r²SCAN+SOC predicts that a neutral vacant Sc site (site 1 of 2) in Sc6Ge2PTe3 (No. 12) (36-atom cell) has an average DOS within approximately ±0.4 eV of the Fermi level of 0.228 states/eV per atom.
DFT (r2SCAN) gives a neutral vacant Pd site (site 4 of 7) in Pd14CuBi (No. 38) (32-atom cell) an average DOS within approximately ±0.4 eV of the Fermi level of 1.252 states/eV per atom.
DFT (r2SCAN) gives a neutral vacant Se site (site 1 of 3) in Mo2Se3Te (No. 6) (24-atom cell) an average DOS within approximately ±0.4 eV of the Fermi level of 0.343 states/eV per atom.
MS-B86bl gives a Pt dopant on a Ni site in NbNi2Zn3 (No. 123) (1 in 8) an average DOS within approximately ±0.4 eV of the Fermi level of 0.519 states/eV per atom.
hybrid DFT (HSE06) gives a neutral N interstitial in ZrPd14Bi (P4/mmm) (32-atom cell) an average DOS within approximately ±0.4 eV of the Fermi level of 0.483 states/eV per atom.
HSEsol gives an Al dopant on a Si site in 1T-SiTe2 (11.1% Al) (remark: doubtful) an average DOS within approximately ±0.4 eV of the Fermi level of 0.289 states/eV per atom.
hybrid DFT (HSE06) predicts that a Ni dopant on a Fe site in Y2FeIr4P3 (No. 115) (1 in 4) has an average DOS within approximately ±0.4 eV of the Fermi level of 0.203 states/eV per atom, a spin polarization near EF of 1.01 %, a total spin moment ms of the cell of 9.625 Bohr magnetons and a largest local magnetic moment (spin contribution) of 3.197 Bohr magnetons.
DFT (r2SCAN) gives SrCaAg6 (Pmm2) an average DOS within approximately ±0.4 eV of the Fermi level of 0.374 states/eV per atom.